DFT results

At the AM05+U+SOC level, MgMnCu4Si2S8 (Pm) shows a magnetization M of 0.31 Bohr magnetons per atom.
At the vdW-DF-cx level, CrNi<sub>5</sub> (Cmmm) shows a magnetization M of 0.24 Bohr magnetons per atom.
According to HSE03, IrCo<sub>2</sub>Ga<sub>3</sub> (P4/mmm) has a magnetization M of 0.36 Bohr magnetons per atom.
According to LDA (VWN), rutile vanadium(IV) oxide has a magnetization M of 0.31 Bohr magnetons per atom.
According to r2SCAN+rVV10, PdNi (Pm-3m) has a magnetization M of 0.57 Bohr magnetons per atom.
At the DFT (r2SCAN) level, IrPdO4 (Cmmm) shows a magnetization M of 0.20 Bohr magnetons per atom.
At the rev-vdW-DF2 level, Mn<sub>2</sub>Co<sub>3</sub>Al (Cmmm) shows a magnetization M of 1.34 Bohr magnetons per atom.
According to optB88-vdW, Pt<sub>2</sub>Ni<sub>3</sub> (R-3m) has a magnetization M of 0.49 Bohr magnetons per atom.
At the DFT (PBEsol) level, TiCo4Ga (F-43m) (on the lattice of LuCo4Ga) (remark: doubtful) shows a magnetization M of 0.62 Bohr magnetons per atom.
At the HSE03 level, TiMnTe<sub>4</sub> (P-3m1) shows a magnetization M of 0.55 Bohr magnetons per atom.
According to hybrid DFT (HSE06), Co3Ge2 (R-3m) (remark: doubtful: it relaxed to a cell whose proportions differ from the given one's by over 8%) has a magnetization M of 1.03 Bohr magnetons per atom.
According to DFT (PBEsol), TiV<sub>2</sub>Mn<sub>3</sub> (P4/mmm) (in the TiNb<sub>2</sub>Mn<sub>3</sub> lattice) (remark: doubtful) has a magnetization M of 0.13 Bohr magnetons per atom.